First-principles data

When hexagonal AsGaLa2Pd2 in P-6m2 is calculated with r²SCAN, the ρ0λ along c is 18.25 10⁻¹⁶ Ω m².

When tetragonal Co2Si2Ti in I4/mmm (using the Co2HfSi2 cell parameters) is calculated with r²SCAN, the ρ0λ along c is 8.379 10⁻¹⁶ Ω m².

When tetragonal Cu2Ru3W in P4/mmm (using the WPt3Cu2 cell parameters) is calculated with PBEsol, the ρ0λ along c is 11.36 10⁻¹⁶ Ω m².

We ran r²SCAN on trigonal NTaV in P-3m1 and found that its ρ0λ along c is 13.11 10⁻¹⁶ Ω m².

When AlB2-type magnesium diboride is calculated with LDA, the ρ0λ along c is 10.28 10⁻¹⁶ Ω m².

When rhombohedral Mo2N3Ta in R32 is calculated with r²SCAN, the ρ0λ along c is 6.787 10⁻¹⁶ Ω m².

We ran r²SCAN on rhombohedral Nb4Ti in R-3m and found that its ρ0λ along c is 7.895 10⁻¹⁶ Ω m².

We ran PBEsol on trigonal IrLaSr in P3m1 and found that its ρ0λ along c is 36.30 10⁻¹⁶ Ω m², its ν_VRH is 0.329, its longitudinal sound speed in the polycrystalline material is 2.424 km/s, its shear sound speed (polycrystalline) is 1.223 km/s and its Debye temperature (elastic) is 125.6 K.

When hexagonal CuSiSr in P63/mmc is calculated with r²SCAN (remark: doubtful: two programs disagree under PBEsol), the ρ0λ along c is 140.0 10⁻¹⁶ Ω m².

We ran PBEsol on rhombohedral SiZn in R-3m (using the ZnAl cell parameters) and found that its ρ0λ along c is 6.069 10⁻¹⁶ Ω m².

We ran PBEsol on tetragonal AuIn2 in P4/nmm and found that its ρ0λ along c is 10.13 10⁻¹⁶ Ω m².

When CaAu2Ag2 in I4/mmm is calculated with r²SCAN, the ρ0λ along c is 8.074 10⁻¹⁶ Ω m².

When tetragonal HfSnTi in I4mm is calculated with PBEsol, the ρ0λ along c is 15.51 10⁻¹⁶ Ω m².

We ran PBEsol on tetragonal As2Ni2Sr in I4/mmm and found that its ρ0λ along c is 11.16 10⁻¹⁶ Ω m².

When trigonal Lu3N2 in P-3m1 (using the Sc3N2 cell parameters) is calculated with r²SCAN, the ρ0λ along c is 66.92 10⁻¹⁶ Ω m².

We ran PBEsol on trigonal CNTa2Ti2 in P-3m1 and found that its ρ0λ along c is 13.38 10⁻¹⁶ Ω m².

We ran r²SCAN on SrCoGa in P4/nmm and found that its ρ0λ along c is 34.82 10⁻¹⁶ Ω m².

We ran r²SCAN on Y3Au2Ga in P4/mmm and found that its ρ0λ along c is 18.30 10⁻¹⁶ Ω m².

When hexagonal SbZn2 in P63/mmc is calculated with r²SCAN, the ρ0λ along c is 6.939 10⁻¹⁶ Ω m².

We ran r²SCAN on tetragonal RuTi2 in P4/mmm and found that its ρ0λ along c is 16.62 10⁻¹⁶ Ω m².

We ran r²SCAN on rhombohedral AgInSn in R-3m (using the AgAuSn cell parameters) and found that its ρ0λ along c is 9.950 10⁻¹⁶ Ω m².

When tetragonal GeNiPd in P4/nmm (ε_[001] = +1%, uniaxial) is calculated with r²SCAN, the ρ0λ along c is 32.23 10⁻¹⁶ Ω m², the E_strained − E_unstrained is 0.884 meV atom⁻¹ and the uniaxial normal stress (compression negative) is 2.048 GPa.

We ran r²SCAN on tetragonal Mo3Ta2Ti in P4/mmm and found that its ρ0λ along c is 6.452 10⁻¹⁶ Ω m².

When trigonal C2TiV3 in P3m1 is calculated with PBEsol, the ρ0λ along c is 17.03 10⁻¹⁶ Ω m².

When tetragonal B2LaRuZn in I-4m2 is calculated with r²SCAN, the ρ0λ along c is 17.16 10⁻¹⁶ Ω m².

We ran r²SCAN on rhombohedral Cu3InO2 in R-3m (pressurized to 15 GPa) and found that its ρ0λ along c is 64.95 10⁻¹⁶ Ω m².

When rhombohedral Al2AuZn3 in R-3m is calculated with r²SCAN, the ρ0λ along c is 7.319 10⁻¹⁶ Ω m².

When tetragonal Mo2Nb2W in I4/mmm is calculated with r²SCAN, the ρ0λ along c is 9.135 10⁻¹⁶ Ω m².

We ran r²SCAN on tetragonal MoZr4 in I4/m and found that its ρ0λ along c is 8.921 10⁻¹⁶ Ω m².

When Mg4PdAl in I422 is calculated with r²SCAN, the ρ0λ along c is 15.56 10⁻¹⁶ Ω m².

We ran r²SCAN on tetragonal Au3BaSi in I4mm and found that its ρ0λ along c is 17.30 10⁻¹⁶ Ω m².

When tetragonal Al3CaPt in I4mm is calculated with r²SCAN, the ρ0λ along c is 12.71 10⁻¹⁶ Ω m².